First-principles data

[GGA-PBEsol] chalcopyrite ZnSnP2 (I-42d): a-axis lattice constant = 5.623 Å, cell length c = 11.28 Å, D_calc = 4.581 g/cc, average nearest-neighbour interatomic distance = 2.401 Å, minimum interatomic distance = 2.362 Å [experimental value: a = 5.651 Å, density 4.53 g/cm³ (chalcopyrite, from lattice constants)]
[rVV10] WMo₃O₁₂ (Pm), P substituting for O (site 4 of 12), x_P = 4.17%: a-axis lattice constant = 3.919 Å, lattice constant b = 3.726 Å, cell length c = 15.04 Å, average nearest-neighbor distance at the doped site = 2.237 Å, change in cell volume per atom = 6.494 %
[GGA-PBE] In2GaAlO6 (R3): a-axis lattice constant = 5.281 Å, cell length c = 13.92 Å
[GGA-PBEsol] LiNbO3 (C2/m), Cd substituting for Li, 1 in 6: a-axis lattice constant = 5.058 Å, lattice constant b = 9.663 Å, cell length c = 5.155 Å, doped-site bond distance d_avg, averaged over the 4 nearest neighbours = 2.264 Å, change in cell volume per atom = 4.509 %
[r2SCAN+D3(BJ)] Sb2Se2Te (R-3m): a-axis lattice constant = 4.114 Å, cell length c = 29.42 Å, D_calc = 6.114 g/cc, average nearest-neighbour interatomic distance = 2.874 Å, mean interlayer spacing ⟨d⟩ = 9.805 Å [experimental value: a = 4.12, c = 29.5 Å (hexagonal, single crystal, approximate, end of single-phase solid solution range)]
[GGA-PBE] InGa2Al3N6 (Cm): a-axis lattice constant = 11.92 Å, lattice constant b = 3.222 Å, cell length c = 7.662 Å
[r2SCAN+D3(BJ)] 3R-indium(II) selenide, Pb substituting for In (site 1 of 2), substituted fraction x = 1/14: a-axis lattice constant = 4.047 Å, doped-site bond distance d_avg, averaged over the 4 nearest neighbours = 2.868 Å, change in cell volume per atom = 0.998 %
[PBE+D3(BJ)] tetradymite-type Sb₂SeTe₂, P substituting for Te, 7.14% P doping, +2% biaxial strain in the (0001) plane: a-axis lattice constant = 4.272 Å, cell length c = 28.31 Å, doped-site bond distance d_avg, averaged over the 3 nearest neighbours = 2.659 Å, change in cell volume per atom = -1.218 %